DFT results

CdI2-type stannic selenide (+2% uniaxial strain parallel to [1-100]) was studied in revTPSS, where its computed smallest direct gap equals 0.693 eV. Experiment gives unstrained SnSe2 (CdI2 type (C6), P-3m1) a smallest direct gap of 1.62 eV (direct transition, optical absorption).

GeSi$_{2}$N$_{4}$ (space group Pm) (+2% [010] uniaxial strain, lateral dimensions fixed) was studied in LDA, where its computed smallest direct gap equals 3.743 eV.